{"formula": "(10-17)-oriented rhombohedral SbSiSe3 surface", "sg": "#148", "case": "top layer Se, then Se (out of SiSe), Si (out of SiSe), SbSe and Se", "xc": "r2SCAN+rVV10", "surface energy [J/m2]": 0.27}
{"formula": "(001)-oriented monoclinic KVP2S7 surface", "sg": "#5", "case": "top layer half a layer of K, then S, from the bulk band edges", "xc": "DFT-HSE06", "ionization potential [eV]": 5.64}
{"formula": "(001)-oriented monoclinic Ca4O(PO4)2 surface", "sg": "#4", "case": "top layer half a layer of Ca2O6, then O, from the bulk band edges", "xc": "DFT-r2SCAN", "ionization potential [eV]": 5.75}
{"formula": "(110)-oriented orthorhombic Na3LiP2O7 surface", "sg": "#20", "case": "top layer Na, then O (out of LiO), Li (out of LiO), O and NaPO, from the bulk band edges", "xc": "DFT-HSE06", "electron affinity [eV]": -0.16}